First-principles data

formula	system	method	remark	areal density of contacts from the film's O to the electrode's Ta [per nm²]	shortest length of contacts from the film's O to the electrode's Ta [Å]	mean length of contacts from the film's O to the electrode's Ta [Å]	areal density of contacts from the film's N to the electrode's Ta [per nm²]	shortest length of contacts from the film's N to the electrode's Ta [Å]	mean length of contacts from the film's N to the electrode's Ta [Å]
shorted FeCAP made of (001)-oriented Pca21 Hf₀.₅Zr₀.₅O₂ and (111)-oriented, tantalum-terminated TaN electrodes	8 cation planes thick, ordered alloy, rock-salt TaN strained to fit the film, abrupt single-domain model, polarization counted from cubic fluorite, with 1/2 N added for each outermost cation at its top interface, polarized away from the top interface, at the interface that the polarization points away from	r2SCAN+rVV10	not checked against measurements; an electrode reconstructed	22.7	2.12	2.17	11.4	2.18	2.21